DFT results

BaLi$_2$Pd (Cmcm) by r2SCAN -> formation enthalpy -0.3 eV/atom
InGaS$_2$ (P3m1) by MACE-MPA-0+D3(BJ) (machine-learned potential) -> formation enthalpy -0.6 eV/atom
Na$_3$Eu$_3$Sb$_2$Bi (P$\bar{6}$2m) by HSE06 -> formation enthalpy -0.9 eV/atom
CaPb$_2$S$_3$ (I4/mmm) by LDA -> formation enthalpy -1.3 eV/atom
Pt$_2$Ti$_3$Si$_4$ (P3m1) by PET-OMat-S (machine-learned potential) -> formation enthalpy -0.5 eV/atom
La$_2$Ir$_4$GeSi$_3$ (P$\bar{4}$m2) by PBEsol -> formation enthalpy -1.0 eV/atom
Ti3ZrNb2GeSi2 (Amm2) by PET-MAD-S 1.6 (machine-learned potential) -> formation enthalpy -0.7 eV/atom
Ru$_3$GaGe$_2$ (P6$_3$/mmc) by r²SCAN+SOC (remark: doubtful: it includes the strain energy of another functional's geometry) -> formation enthalpy 0.0 eV/atom
Cs$_2$CoSeSF (Cm) by r2SCAN -> formation enthalpy -1.4 eV/atom
C$_{12}$Br$_8$N$_4$S$_2$ (C2/m) by SOGGA (remark: doubtful: it includes the strain energy of another functional's geometry) -> formation enthalpy 0.3 eV/atom
V3Pt5 (P4/mmm) by r2SCAN -> formation enthalpy -0.6 eV/atom
Cu$_3$AgCd$_2$Si$_2$Te$_8$ (C2) by WC (remark: doubtful: it includes the strain energy of another functional's geometry) -> formation enthalpy -0.1 eV/atom
YCd$_4$ (Pmma) by PET-OMat-S (machine-learned potential) -> formation enthalpy -0.2 eV/atom
La$_2$Ga$_4$Si$_4$ON (P4/mmm) by MS1 (remark: doubtful: it includes the strain energy of another functional's geometry) -> formation enthalpy -0.4 eV/atom
Ca2TiSe4 (Cmmm) by PBEsol -> formation enthalpy -1.6 eV/atom
CoPtCu$_5$ (R3m) by MACE-MPA-0 (machine-learned potential) -> formation enthalpy 0.0 eV/atom